Calculations on a sheet of AlN (+1.6% biaxial strain in its plane) with r2SCAN+rVV10 yield a theoretical VBM–CBM gap of 3.3 eV.
Calculations on WTeO₆ in P4mm with PET-OMAD-S (machine-learned potential) (remark: without LO-TO splitting) yield an ω_max(Γ) of 946 cm^-1.
Calculations on wurtzite beryllium monoxide in P6₃mc with HSE06@PBE yield a theoretical smallest valence-to-conduction band gap at the same k-point of 9.287 eV. When BeO (P63mc) is measured, the band gap is 10.5 eV (300 K, average over anisotropy).
With PBE, we obtain for InAlPAs in P3m1 (+4.5% uniaxial strain along [11-20], other dimensions held) (remark: without LO-TO splitting) an ω_max(Γ) of 346 cm^-1.